First-principles data

## Al(CH₃)₂Cl on the Al/Ir-terminated IrAl(110) surface at an initial Ir adatom coverage of 15.6 nm⁻², surface cell area 1.02 nm²
rev-vdW-DF2 results
remark: a bond is so stretched that an adsorbate may be little more than its pieces; an adsorbed state may be short-lived; it may split as it lands
Al-Cl bond length within the adsorbate: 2.31 Å